ScCrIr6 (P4/mmm) by r²SCAN => N(E) within ~0.2 eV of EF 0.620 states/eV per atom
Co3P (I-4), at the lattice parameters of Mn3P by PBEsol => N(E) within ~0.4 eV of EF 1.126 states/eV per atom, spin polarization ratio near the Fermi energy -49.80 %, highest spin magnetic moment among all atomic sites 1.371 μB